* Sc2GaAl3 (#69): r2SCAN meta-GGA interband contribution to ε_2 at 3 eV 19, interband contribution to ε_2 at 5 eV 9.4